First-principles data

compound, system, functional, remark, adsorption energy (negative if bound) [eV]
MeSH adsorbed on bare α-Al2O3(0001), "coverage 0.73 per nm², intact", r²SCAN+rVV10, not checked against measurements, -1.33